First-principles data

r²SCAN gives a freestanding sheet of Sb$_{2}$SeTe$_{2}$ (remark: doubtful) an IP of 5.1 eV.